## Fe2MoAl (space group Fm-3m), wavelength: 633, thickness: 10
r²SCAN results
CIE 1976 colour parameter b*: -3
C*ab: 4
planar-surface αs: 41 %
visible light transmittance of a film 10 nm thick: 18 %

## monoclinic CoY2Si2 (space group C2/m, #12), wavelength: 1064, thickness: 10
PBEsol results
CIE 1976 colour parameter b*: 4
C*ab: 4
planar-surface αs: 50 %
visible light transmittance of a film 10 nm thick: 28 %
width of the hyperbolic energy window: 0.00 eV
difference in reflectivity between polarization directions at a wavelength of 1064 nm: 9 points

## tetragonal Pd2PrO4 (space group I41/a, #88), wavelength: 633, thickness: 10
PBEsol results
CIE 1976 colour parameter b*: -10
C*ab: 11
planar-surface αs: 70 %
visible light transmittance of a film 10 nm thick: 66 %
width of the hyperbolic energy window: 0.24 eV
difference in reflectivity between polarization directions at a wavelength of 633 nm: 9 points

## kotulskite (PdTe) (space group P63/mmc), wavelength: 800, thickness: 10
PBEsol results
CIE 1976 colour parameter b*: 14
C*ab: 15
planar-surface αs: 26 %
visible light transmittance of a film 10 nm thick: 35 %
width of the hyperbolic energy window: 0.00 eV
difference in reflectivity between polarization directions at a wavelength of 800 nm: 14 points

## CaMg4Ir (space group Pmma), wavelength: 633, thickness: 10
PBEsol results
CIE 1976 colour parameter b*: 3
C*ab: 6
planar-surface αs: 33 %
visible light transmittance of a film 10 nm thick: 38 %
width of the hyperbolic energy window: 0.00 eV
difference in reflectivity between polarization directions at a wavelength of 633 nm: 6 points

## orthorhombic GaHf3O (space group Cmcm, #63), wavelength: 555, thickness: 200
PBEsol results
CIE 1976 colour parameter b*: 0.0
C*ab: 3
planar-surface αs: 45 %
visible light transmittance of a film 200 nm thick: 0.00 %
width of the hyperbolic energy window: 0.00 eV
difference in reflectivity between polarization directions at a wavelength of 555 nm: 6 points

## orthorhombic AlYC (space group Cmcm, #63), wavelength: 1550, thickness: 10
r²SCAN results
CIE 1976 colour parameter b*: 0.0
C*ab: 1
planar-surface αs: 57 %
visible light transmittance of a film 10 nm thick: 33 %
width of the hyperbolic energy window: 0.00 eV
difference in reflectivity between polarization directions at a wavelength of 1550 nm: 22 points

## tetragonal W3Ta5 (space group P4/mmm, #123), wavelength: 1800, thickness: 10
r²SCAN+rVV10 results
CIE 1976 colour parameter b*: 2
C*ab: 2
planar-surface αs: 36 %
visible light transmittance of a film 10 nm thick: 22 %
width of the hyperbolic energy window: 0.00 eV
difference in reflectivity between polarization directions at a wavelength of 1800 nm: 11 points

## orthorhombic CdCu2Nd2 (space group Cmmm, #65), wavelength: 633, thickness: 10
PBEsol results
CIE 1976 colour parameter b*: 9
C*ab: 9
planar-surface αs: 37 %
visible light transmittance of a film 10 nm thick: 35 %
width of the hyperbolic energy window: 0.00 eV
difference in reflectivity between polarization directions at a wavelength of 633 nm: 4 points

## Ca3N (space group P-3m1), wavelength: 1064, thickness: 10
PBEsol results
CIE 1976 colour parameter b*: 23
C*ab: 24
planar-surface αs: 55 %
visible light transmittance of a film 10 nm thick: 67 %
width of the hyperbolic energy window: 0.00 eV
difference in reflectivity between polarization directions at a wavelength of 1064 nm: 27 points

## K3Tl4Te4 (space group Immm), wavelength: 555, thickness: 200
PBEsol results
CIE 1976 colour parameter b*: -4
C*ab: 4
planar-surface αs: 66 %
visible light transmittance of a film 200 nm thick: 0.00 %
width of the hyperbolic energy window: 0.13 eV
difference in reflectivity between polarization directions at a wavelength of 555 nm: 6 points